Simulation summary

At the optB88-vdW//rev-vdW-DF2 level, H scission step SiH3OC(CH3)(CHC(CH3)(O))* → SiH2OC(CH3)(CHC(CH3)(O))* + H* on the (211) facet of Ir (remark: the same calculation in rev-vdW-DF2 missed its lab check; a lower, chelated state may have been missed; it probably has a faster way to split; the saddle is mainly another motion than the bond's breaking) shows an activation barrier from the adsorbed reactant of 0.24 eV.
At the HSE06 on r²SCAN+rVV10 geometries level, vacancy-compensated Ca-doped Pca2₁ Hf0.5Zr0.5O2, Ca on 3.12% of cation sites and vacancies on 1.56% of O sites (biaxially strained (-3%) (001) film, single Zr16Hf15CaO63 SQS, coherent polarization reversal, O-crossing path through Pbcm (cation planes traversed)) shows a computed band gap (at the transition state) of 4.92 eV.